Computed values

BHF₂* dissociation to BHF* + F* at the (110) surface of molybdenum was studied in rev-vdW-DF2 (remark: this method missed its lab check), where its E_a from the adsorbed reactant equals 0.31 eV and its energy of the activated complex relative to the reactant in the gas phase equals -0.86 eV. Within RPBE//rev-vdW-DF2, the reaction Co(CO)* → Co* + CO* on Co/Si-terminated CoSi(100) precovered with 9.4 SiCl per nm² (1.17 nm² cell) (remark: the layer rearranges into a higher form than its reference, and a lower one may exist; the barrier may be too high, as the path starts above the reactants' lowest state) is found to have an E_a from the adsorbed reactant of 1.32 eV and an E_TS − E(separately adsorbed products) of 0.98 eV. the reaction Hacac* → acac* + H* on Al/Co-terminated CoAl(110) (Hacac: acetylacetone (enol), acac: acetylacetonate) was studied in optB88-vdW//rev-vdW-DF2 (remark: the same calculation in rev-vdW-DF2 missed its lab check), where its E_a from the adsorbed reactant equals 0.25 eV and its energy of the activated complex relative to the reactant in the gas phase equals -1.25 eV. Within rev-vdW-DF2, the reaction Ir(CH2CHCHCH2)(Cp)* → Ir(cyclo[CCHCHCHCH])(CH2CHCHCH2)* + H* on Ir(111) (remark: this method missed its lab check) is found to have an E_a from the adsorbed reactant of 0.41 eV and an energy of the activated complex relative to the reactant in the gas phase of -0.60 eV.